DFT results

formula & symmetry & system & theory & remark & result \\
\hline
Sc$_{2}$Pd$_{3}$Sn$_{2}$ (11-20) & R3m & 6.8 Å slab & PBEsol & - & density of states within about 0.2 eV of the Fermi level 0.590 states/eV per atom \\
Ti$_{2}$W$_{2}$CrMoCo$_{10}$ & Imm2 & - & TM & - & magnetic moment 0.19 μB per atom \\
SrMg$_{3}$Ag$_{2}$ & P6/mmm & N$_{\mathrm{i}}^{0}$, pure-element reservoirs, 36-atom supercell & r2SCAN+SOC & doubtful: it includes the strain energy of another functional's geometry & formation energy -0.86 eV \\
Ca$_{2}$PtAu (1 1 0) & P4/mmm & 7.4 Å slab & PBEsol & - & surface energy 0.79 J/m² \\
V$_{2}$AgO$_{6}$ (1 0 0) & P-1 & 3.5 Å slab & r2SCAN & - & ionization energy 6.61 eV \\
SrInN & - & (100) film, about 10 Å thick (on the ordered crystal's own axes), with Li for the outermost In & HSE06 & doubtful: the run may have ended in a false, metastable or unconverged electronic or spin state & theoretical band gap 0.00 eV \\
HfMnPd14 & P4/mmm & - & r2SCAN & - & density of states within about 0.4 eV of the Fermi level 0.927 states/eV per atom; spin polarisation near the Fermi level -7.71 %; largest spin moment on one atom 4.128 μB \\
CaRhGa$_{3}$ (1 0 0) & I4mm & 12.6 Å slab & OFR2 & doubtful: it includes the strain energy of another functional's geometry & surface energy 1.12 J/m² \\
SrMgCu2Ga2 & P-3m1 & (11-20) surface, 4.3 Å film & optB88-vdW & - & density of states within about 0.2 eV of the Fermi level 0.378 states/eV per atom \\
VRuCoNi & Pmmm & - & r2SCAN & doubtful & density of states within about 0.4 eV of the Fermi level 0.657 states/eV per atom; spin polarisation near the Fermi level -33.30 %; largest spin moment on one atom 1.631 μB \\
TiPtAl$_{5}$ & P4/mmm & Ge$_{\mathrm{Al}}$ (12-fold site), 1/20 substitution & r2SCAN+SOC & - & density of states within about 0.4 eV of the Fermi level 0.453 states/eV per atom \\
ZrNbSn2Te2Se6 & Pm & - & MACE-MPA-0 (machine-learned potential) & doubtful: it includes the strain energy of another functional's geometry & formation energy -0.58 eV per atom \\